When Al5Cu3Co2 (P4/mmm) (cell parameters taken from Pt2Cu3Al5) is calculated with GGA-PBE, the average nearest-neighbor distance is 2.611 Å and the average nearest-neighbor distance at the 14-coordinate Co site is 2.787 Å.